CaSnN2 (space group R-3m, No. 166), neutral Li interstitial (Li_i), 28-atom cell, from the pure elements; PBEsol+D3(BJ) (remark: doubtful: it includes the strain energy of another functional's geometry); defect formation energy 2.71 eV
AuI (space group Fddd), Br substituting for I, 1 in 16; MS0; theoretical widest gap near the Fermi level 1.912 eV; theoretical gap between filled and empty levels 1.912 eV
Pd6Au3In2Sb (space group Immm, No. 71); DFT (LDA); density of states within about 0.4 eV of the Fermi level 0.413 states/eV per atom
InAlN2 (space group Pna21), (010) surface, 13.3 Å film; hybrid DFT (HSE06); mean distance to the nearest neighbour 1.921 Å; distance between the film's outermost nuclei 11.87 Å; shortest distance between two atoms 1.779 Å
BaZnTiSe4 (space group P4/nbm), (100) surface, 16.3 Å film; r2SCAN+D3(BJ); ionization potential 6.09 eV
BaPdS2, (110) surface slab, about 11 Å thick, with Ca for the outermost Ba; hybrid DFT (HSE06); theoretical smallest direct gap 1.664 eV
Lu4CS3 (space group Cmmm, No. 65); TM; density of states within about 0.4 eV of the Fermi level 0.260 states/eV per atom
Na3AlAs2 (space group Ibam, No. 72), neutral Al-site vacancy (VAl), 48-atom cell; DFT-PBEsol (remark: doubtful: the moment doesn't fit the electron count, so bands are partly filled on this k-mesh); net spin moment of the cell 1.788 μB; largest spin moment on one atom 0.201 μB
SnPb5S3Se3 (space group Cm, No. 8); PET-OMat-S (machine-learned potential); highest zone-centre vibration of the computed cell 198.5 cm⁻¹
ordered Al0.5In1.5O3 (space group Cm, No. 8); DFT (r2SCAN); energy of formation -2.09 eV per atom
SrAu6Si(10-10) (space group R-3m, No. 166), 5.8 Å film; MACE-MPA-0 (machine-learned potential); surface energy 0.54 J/m²
Zr4NiSn (space group P4/mcc, No. 124), Sb incorporated on the Sn sublattice (SbSn), 1 in 4; DFT (r2SCAN); substitution energy -0.60 eV
WV3Se8, isolated sheet; DFT (r2SCAN); density of states within about 0.4 eV of the Fermi level 0.313 states/eV per atom; spin polarisation near the Fermi level 11.99 %; largest spin moment on one atom 1.103 μB
CoAl2Si2 (space group C2/m, No. 12); DFT (r2SCAN); energy of formation -0.21 eV per atom
Cs2K2OsO4(010) (space group C2/m, No. 12), 6.4 Å film; hybrid DFT (HSE06); ionization potential 2.13 eV
Ti6Rh7Al16 (space group Fm-3m, No. 225), Ni incorporated on the Rh sublattice (NiRh) (site 1 of 2), 1 in 7; DFT (r2SCAN); density of states within about 0.4 eV of the Fermi level 0.469 states/eV per atom
TaIr5(100) (space group Cmmm, No. 65), 3.9 Å film; r2SCAN+SOC (remark: doubtful: it includes the strain energy of another functional's geometry); surface energy 3.25 J/m²
Zr3Ni4Bi2Sb2 (space group Fmm2), Ta substituting for Zr (site 2 of 2), 1 in 9; DFT-PBEsol; theoretical widest gap near the Fermi level 0.458 eV; theoretical gap between filled and empty levels 0.000 eV
Sc8TaSbS4 (space group Amm2, No. 38); WC; theoretical band gap 0.00 eV
In5AlAs4Sb2 (space group Pm, No. 6); DFT-PBEsol; theoretical band gap 0.00 eV
Hf2TiPt9 (space group P4/mmm), neutral N interstitial, 24-atom cell, from the pure elements; DFT (LDA) (remark: doubtful: it includes the strain energy of another functional's geometry); defect formation energy 1.05 eV
V5Cr6MoGe4 (space group C2, No. 5); MACE-MPA-0 (machine-learned potential); energy of formation -0.25 eV per atom
CaMgCo3O8 (space group Cm, No. 8); hybrid DFT (HSE06); largest spin moment on one atom 0.928 μB
CaAg6Ga4 (space group P-6m2, No. 187), Sn incorporated on the Ga sublattice (SnGa) (9-fold site), 1 in 12; DFT (r2SCAN); substitution energy 0.42 eV
MnPt2Zn8(010) (space group Immm, No. 71), 10.5 Å film; DFT (r2SCAN) (remark: not the ground state); mean distance to the nearest neighbour 2.579 Å; distance between the film's outermost nuclei 9.727 Å; shortest distance between two atoms 2.526 Å
Na2CdSnBr6 (space group R3, No. 146), neutral Br self-interstitial (Br_i), 30-atom cell, from the pure elements; hybrid DFT (HSE06); defect formation energy 0.60 eV
CaPdSeO6 (space group P312, No. 149); HISS; mean electron mass 2.85 electron masses
Sc2RhGa8 (space group Cmmm, No. 65); hybrid DFT (HSE06); density of states within about 0.4 eV of the Fermi level 0.267 states/eV per atom
ordered Sn0.5Ge0.5(10-10) (space group P63mc, No. 186), 3.7 Å film, hydrogen-capped; MACE-MPA-0 (machine-learned potential); surface energy relative to the bulk and H2 molecules 0.300 J/m²
HfTi5N5 (space group C2/m, No. 12), Nb incorporated on the Hf sublattice (NbHf), 1 in 4; vdW-DF-C09; density of states within about 0.4 eV of the Fermi level 0.475 states/eV per atom
Ag7Cu3 (space group P4/mmm, No. 123); SOGGA; density of states within about 0.2 eV of the Fermi level 0.280 states/eV per atom
Ga3BNAs3 (space group Cm), (010) surface, 9.1 Å film; PET-OMat-S (machine-learned potential); surface energy 0.17 J/m²